Calculated properties

V3O2(BO3) in P21212 / HSE06 / sizes of the largest moments within atomic spheres (V): 2.15 μB
Sr2ScSb2 in Ibam / HSE06 / sizes of the largest moments within atomic spheres (Sc): 0.54 μB
monoclinic Be2 Cu1 Na2 O4 in C2/m, No. 12 / HSE06 / sizes of the largest moments within atomic spheres (Cu): 0.71 μB / sizes of the largest moments within atomic spheres (O): 0.13 μB
AgZrTeO6 in C2/c / HSE06 / sizes of the largest moments within atomic spheres (Ag): 0.54 μB
trigonal Fr1 O8 P2 U1 in P-3m1, No. 164 / HSE06 / sizes of the largest moments within atomic spheres (U): 0.88 μB
triclinic Na1 P2 S6 Yb1 in P-1, No. 2 / HSE06 / sizes of the largest moments within atomic spheres (Yb): 0.97 μB
monoclinic Cl2 F1 Mn1 in C2/m, No. 12 / HSE06 / sizes of the largest moments within atomic spheres (Mn): 3.44 μB
cubic Cl6 Mn1 Tl2 in Fm-3m, No. 225 / HSE06 / sizes of the largest moments within atomic spheres (Mn): 3.14 μB
triclinic Co1 Ge2 Mg1 O6 in P-1, No. 2 / HSE06 / sizes of the largest moments within atomic spheres (Co): 2.62 μB
rhombohedral F8 Fr3 Zn2 in R-3m, No. 166 / HSE06 / sizes of the largest moments within atomic spheres (F): 0.18 μB
monoclinic Ba1 F5 Mo1 in C2/c, No. 15 / HSE06 / sizes of the largest moments within atomic spheres (Mo): 1.71 μB
monoclinic Ca2 Ni9 O13 in C2/m, No. 12 / HSE06 / sizes of the largest moments within atomic spheres (Ni): 1.68 μB / sizes of the largest moments within atomic spheres (O): 0.15 μB
tetragonal Ba1 Cr1 O5 Sr2 in I4/mcm, No. 140 / HSE06 / sizes of the largest moments within atomic spheres (Cr): 1.50 μB
Li2MnHfO4 in I-4m2 / HSE06 / sizes of the largest moments within atomic spheres (Mn): 4.16 μB
RbTiF4 in P4/mbm / HSE06 / sizes of the largest moments within atomic spheres (Ti): 0.70 μB
K2MnFeCl6 in I4/m / HSE06 / sizes of the largest moments within atomic spheres (Mn): 4.47 μB / sizes of the largest moments within atomic spheres (Fe): 3.60 μB